Computed values

Q: What does LAK on r²SCAN geometries give for a Ga atom (bonded to 4 O; 3.80 Å from the defect) at an O vacancy (charge +2; the missing O was bonded to 2 Ga and 1 Zn; nearest metals Ga at 1.6 Å, Zn at 1.9 Å, Zn at 2.5 Å, Ga at 2.8 Å and Zn at 3.1 Å) in non-crystalline InGaZnO₄ (remark: such values missed their lab check; a learned potential made the glass; includes a lasting rearrangement of the glass)?
A: The nuclear quadrupole coupling constant C_Q of ⁷¹Ga is 14.7 MHz.